{"formula": "wurtzite BP", "sg": "P6_3mc, #186", "observed": "BP (F-43m): bulk modulus = 175 GPa (polycrystal, 298 K)", "xc": "r²SCAN+rVV10", "bulk modulus B0 [GPa]": 172}
{"formula": "PbTi2O6", "sg": "C2/m, #12", "xc": "DFT-HSE06", "static dielectric constant κ": 32.3}
{"formula": "CsYZnTe3", "sg": "Cmcm, #63", "xc": "DFT-HSE06", "theoretical bandgap energy [eV]": 2.19}
{"formula": "CaBiTaO5", "sg": "P21", "case": "(10-1) surface", "xc": "DFT-r2SCAN", "surface energy [J m⁻²]": 0.73}
{"formula": "Gd4O4Se3", "sg": "Amm2, #38", "observed": "Gd4O4Se3 (phase not stated): density = 7.5 g/cm³ (X-ray density)", "xc": "DFT-r2SCAN", "mass per unit volume [g/cm3]": 7.52, "energy above the convex hull of competing phases [meV atom⁻¹]": -8, "cohesive energy Ec [eV/atom]": 6.23}
{"formula": "(1 1 0)-oriented LaNiIn4 surface", "sg": "Cmcm, #63", "case": "NM calculation", "xc": "r²SCAN+rVV10", "surface energy [J m⁻²]": 1.14}
{"formula": "Mn5Ga3", "sg": "Cmmm, #65", "xc": "DFT-r2SCAN", "theoretical bandgap energy [eV]": 0.00}
{"formula": "Cs2Ag2HfS4", "sg": "P4_2/mcm, #132", "xc": "r²SCAN+rVV10", "theoretical direct gap Eg^dir [eV]": 3.01}
{"formula": "Ni7As", "sg": "Fm-3m, #225", "xc": "DFT-r2SCAN", "principal plasma energy ratio ħω_p,mid/ħω_p,max": 1, "flat-surface absorptance averaged over the solar spectrum [%]": 33, "daylight transmittance at a film thickness of 10 nm [%]": 19, "−ε′/ε″ (532 nm)": 0.44, "optical reflectance for 532 nm light [%]": 63, "polarization-dependent reflectance difference (532 nm) [points]": 0}
{"formula": "LaFe3(BO3)4", "sg": "R32", "xc": "r²SCAN+U", "formation energy per atom [eV/atom]": -2.50}
{"formula": "Ca4Co3C5", "sg": "P-1, #2", "xc": "DFT-HSE06", "theoretical bandgap energy [eV]": 0.27}
{"formula": "Ca3MgTe4", "sg": "R-3m, #166", "xc": "DFT-r2SCAN", "bulk modulus B0 [GPa]": 42}